When MoO2(acac)* on Mo(111) (acac: acetylacetonate) is calculated with rev-vdW-DF2, the q_ads (Bader) is -2.41 e, the work function change upon adsorption at one adsorbate per 1.55 nm² is -0.27 eV and the upper end of the adsorbate's harmonic vibrational spectrum is 3030 cm-1.
When cyclo[C(C)CHCHCHCH] adsorbed on the Ni-terminated (100) surface of δ-Ni2Si (lattice axes b < a < c) is calculated with RPBE//rev-vdW-DF2 (remark: the same calculation in rev-vdW-DF2 missed its lab check), the energy of formation from CH4(g) and H2(g) is 8.87 eV.
We ran optB88-vdW//rev-vdW-DF2 on the reaction Rh(acac)3(g) + 3/2 BH3(g) → Rh(s) + 3/2 BH2OC(CH3)(CHC(CH3)(O))(g) + 3/2 Hacac(g) (Hacac: acetylacetone (enol), acac: acetylacetonate) (remark: this method missed its lab check, putting depositions too far uphill) and found that its reaction energy (electronic) is -3.08 eV, its Gibbs reaction energy at 200 °C, all gases at 1 bar each is -3.56 eV, its Gibbs reaction energy at 300 °C, all gases at 1 bar each is -3.67 eV and its Gibbs reaction energy at 400 °C, all gases at 1 bar each is -3.78 eV.
We ran r2SCAN on HSE06 geometries on a gallium-for-titanium substitution in rutile O2Ti (charge +1, spin 1, about Cs symmetry, nucleus: Ti with 6 O at 1.84 to 2.13 Å, 2.13 Å from the atom with the most spin, mean of 2 alike) and found that its quadrupole coupling constant eQV_zz/h for titanium-47 is -13.8 MHz and its site spin magnetisation (Voronoi-cell integration) is -0.024 electrons.